Within r2SCAN+SOC, LaTiO2N [P21] is found to have a r2SCAN gap with the coupling of 1.58 eV. Within r2SCAN+SOC, γ-CaSO₄ [P6₂22, no. 180] is found to have a r2SCAN gap with the coupling of 6.54 eV.